* wurtzite ZnO containing 8.33 at.% cadmium relative to total cations, (0001)-oriented film at -2% biaxial strain, single Zn₄₄Cd₄O₄₈ special quasirandom structure: PBEsol (remark: not checked against measurements) a 3.194 Å, c 5.360 Å
* polar orthorhombic (Pca21) HfO2 with Ba on 3.12% of the cation sites and W on 3.12% of the cation sites, stress-free, one quasi-random Hf30BaWO64 cell: LDA (remark: not checked against measurements) a 5.201 Å, unit-cell edge b 5.004 Å, c 5.024 Å
* (B, Y)-codoped AlN in the rocksalt structure (8.33% and 8.33% of cation sites, respectively), cell and ions relaxed to zero stress, single Al₄₀B₄Y₄N₄₈ SQS cell: PBEsol (remark: not checked against measurements) a 4.155 Å
* Mg-doped rock-salt CaO (2 Mg replacing Ca in 16 formula units), one quasi-random cell, stress-free, space group Fmmm, pseudocubic axes a ≤ b ≤ c: LDA (remark: not checked against measurements) lattice constant a 4.649 Å, cell parameter along the b axis 4.650 Å, lattice constant c 4.650 Å, cell volume per formula unit 25.13 Å³, maximum lattice angle deviation from 90° 0.1 °
* Mg-W co-doped h-BN-like GaN (6.25% Mg, 2.08% W of cation sites), constrained to be planar, cell and ions relaxed to zero stress, single Ga₄₄Mg₃WN₄₈ SQS cell: r2SCAN+rVV10 (remark: not checked against measurements) a 3.322 Å, c 4.669 Å
* polar orthorhombic (Pca21) HfO₂ with Ba on 6.25% of the cation sites and Nb on 12.5% of the cation sites, cell and ions relaxed to zero stress, single Hf₂₆Nb₄Ba₂O₆₄ SQS cell: r2SCAN (remark: not checked against measurements) a 5.293 Å, unit-cell edge b 5.076 Å, c 5.089 Å
* rock salt Al0.67Sc0.33N with As on 4.17% of the anion sites, cell and ions relaxed to zero stress, single Al₃₂Sc₁₆N₄₆As₂ SQS cell: LDA (remark: not checked against measurements) a 4.243 Å
* perovskite-type BaTiO₃ in which strontium replaces 4 of the barium atoms and zirconium replaces 4 of the titanium atoms in 8 formula units, P1, one SQS, σij = 0, pseudocubic frame with a ≤ b ≤ c: PBEsol (remark: not checked against measurements) lattice constant a 4.029 Å, cell parameter along the b axis 4.055 Å, lattice constant c 4.060 Å, cell volume per formula unit 66.32 Å³, average bond angle at anions shared by neighboring octahedra 167.2 °, maximum lattice angle deviation from 90° 0.1 °
* Sr-Ge co-doped h-BN-like AlN (12.5% Sr, 12.5% Ge of cation sites), constrained to be planar, cell and ions relaxed to zero stress, single Al₃₆Sr₆Ge₆N₄₈ SQS cell: r2SCAN+rVV10 (remark: not checked against measurements) a 3.412 Å, c 4.353 Å
* Zn-Ti co-doped h-BN-like AlN (8.33% Zn, 8.33% Ti of cation sites), constrained to be planar, pinned to the wurtzite polymorph's (0001) surface mesh, biaxial in-plane strain of 0%, cation disorder from a single Al₄₀Zn₄Ti₄N₄₈ SQS: r2SCAN+rVV10 (remark: not checked against measurements) a 3.137 Å, c 4.460 Å
* Y-substituted rutile TiO₂ (8-f.u. supercell, 2 Y_Ti, 1 oxygen vacancy), fully strained (110) epilayer on RuO₂, lowest-energy configuration sampled, SG Cm, axes as in ideal rutile, a ≤ b: PBEsol (remark: not checked against measurements; the rutile cell may be better seen as another phase, as it has trigonal-prismatic sites; the rutile cell is partly reconstructed; for one orientation of the dopants; the film keeps a shear from its dopants' order) lattice constant a 4.685 Å, cell parameter along the b axis 4.898 Å, lattice constant c 3.100 Å
* rock salt Al0.75Sc0.25N with P on 4.17% of the anion sites, cell and ions relaxed to zero stress, single Al₃₆Sc₁₂P₂N₄₆ SQS cell: LDA (remark: not checked against measurements) a 4.185 Å
* perovskite BaTiO3 with 1 Zn for Ti and 1 O vacancy in 8 formula units, lowest arrangement found, stress-free, space group Cm, pseudocubic axes a ≤ b ≤ c: PBEsol (remark: not checked against measurements) lattice constant a 3.977 Å, cell parameter along the b axis 3.977 Å, lattice constant c 4.026 Å, cell volume per formula unit 63.67 Å³, average bond angle at anions shared by neighboring octahedra 172.8 °, maximum lattice angle deviation from 90° 0.1 °
* layered hexagonal phase of ZnS with a calcium cation fraction of 16.7%, constrained to stay flat, cell and ions relaxed to zero stress, single Zn₄₀Ca₈S₄₈ SQS cell: r2SCAN+rVV10 (remark: not checked against measurements) a 4.069 Å, c 5.748 Å
* polar orthorhombic (Pca21) Hf₀.₅Zr₀.₅O₂ with Al on 6.25% of the cation sites and P on 6.25% of the cation sites, cell and ions relaxed to zero stress, single Hf₁₄Zr₁₄Al₂P₂O₆₄ SQS cell: HSE06 (remark: not checked against measurements) a 5.280 Å, unit-cell edge b 5.019 Å, c 5.085 Å
* layered hexagonal phase of AlN with hafnium on 6.25% of the cation sites and a compensating cation-vacancy concentration of 2.08% of those sites, constrained to stay flat, pinned to the wurtzite polymorph's (0001) surface mesh, biaxial in-plane strain of -2%, cation disorder from a single Al₄₄Hf₃N₄₈ SQS: r2SCAN (remark: not checked against measurements) a 3.079 Å, c 4.648 Å